DFT results

Crystal, Space group, Case, measured, Theory, Remark, Result
InS, -, sheet, -, PBE+D3(BJ), -, electron affinity 4.52 eV
ScTaRuFe, P4mm, -, -, PBEsol, -, energy of formation -0.41 eV per atom
Ag, -, -, plasma energy = 9.12 eV (Drude model), SCAN, -, "Drude plasma energy (mean over directions) 9.372 eV; resistivity times mean free path, ρλ (mean over directions) 8.411 10⁻¹⁶ Ω m²"
CoIr, P-6m2, periodic 1/1 multilayer, -, WC, not the ground state, density of states within about 0.4 eV of the Fermi level 1.322 states/eV per atom; spin polarisation near the Fermi level 6.39 %; largest spin moment on one atom 1.474 μB
TaVCN, P3m1, -, -, MACE-MPA-0 (machine-learned potential), -, volume 10.2 Å³ per atom
CdHgS2, P3m1, -, -, Stillinger-Weber (force field), -, volume 25.0 Å³ per atom
YInOSe, Pmm2, -, -, r2SCAN, doubtful: it includes the strain energy of another functional's geometry, energy of formation -1.76 eV per atom
In2GaSb3, I-4m2, -, -, SCAN, -, calculated band gap 0.00 eV
SnSSe, -, "two-dimensional crystal, 180°-twisted bilayer, S-on-S stacking", -, HSE03, doubtful, electron affinity 5.03 eV
MnCoAs2P2, P2, periodic 2/2 multilayer, -, LDA, -, net moment 0.06 μB per atom
CsSnClIBr, Pmmm, periodic 1/1 multilayer, -, r2SCAN, doubtful: it includes the strain energy of another functional's geometry, energy of formation -1.37 eV per atom
LiGaSe2, P-3m1, -, -, PET-OMAD-S+D3(BJ) (machine-learned potential), -, energy of formation -0.80 eV per atom
WSeTe, -, "two-dimensional crystal, bilayer, parallel stacking, Se above a hollow site", -, HSE03, doubtful, electron affinity 3.23 eV
InGaSe2, -, "two-dimensional crystal, 2L, parallel, top-layer Se over bottom-layer In", -, r2SCAN+rVV10, doubtful, electron affinity 4.68 eV
cubic perovskite BaZrO3, -, -, -, PBE, -, mean electron mass 0.50 electron masses
Hf2N2IBr, -, two-dimensional crystal, -, AM05, -, calculated smallest direct gap 2.163 eV